When a substitutional gallium impurity at the silicon site in beta-silicon carbide (3C polytype, charge 0, spin 1/2, about C3v symmetry, nucleus: Si with 4 C at 1.88 to 1.89 Å, 3.47 Å from the atom with the most spin, mean of 3 alike) is calculated with r2SCAN on HSE06 geometries (remark: the isotropic part lacks core polarization), the Fermi-contact hyperfine coupling a for silicon-29 is 6.39 MHz and the axial component b of the ²⁹Si hyperfine tensor (A∥ = a + 2b) is -0.20 MHz.
We ran PBEsol on HSE06 geometries on Au on Si's site next to Sb on Si's site in diamond cubic Si [Fd-3m] (charge -1, spin 1/2, about Cs symmetry, nucleus: Si with 4 Si at 2.36 to 2.37 Å, 3.8 Å from the atom with the most spin, mean of 2 alike) (remark: the isotropic part lacks core polarization) and found that its Fermi-contact hyperfine coupling a for silicon-29 is -15.7 MHz and its axial component b of the ²⁹Si hyperfine tensor (A∥ = a + 2b) is -3.16 MHz.